When the etch step (*O)3SiF + HF(g) + NH3(g) → (*O)2SiF2 + *OH + NH3(g) (HF breaking the Si-O back bond, with NH3 as the proton's relay; once the site has reacted with 1 HF) on clean α-quartz SiO$_{2}$(0001) with siloxane-bridge termination (cell area 1.44 nm²) is calculated with RPBE//r²SCAN+rVV10 (remark: r2SCAN+rVV10 missed its lab check on barriers), the activation energy E$_{a}$ with respect to the adsorbed reactant state is 0.50 eV, the energy of the transition state with respect to the infinitely separated reactants is 0.05 eV, the transition-state energy relative to the adsorbed products is 0.17 eV and the largest forward energy span between any two states of the reaction profile, including desorption is 0.50 eV.